r2SCAN+D3(BJ) predicts that Ca2MgTeS2 (space group Immm) (remark: doubtful: the cell and its end members may not have kept one structure) has an enthalpy of mixing ΔH_mix from the Immm end members Ca₂MgS₃ and Ca₂MgTe₃ of 66.88 meV atom⁻¹.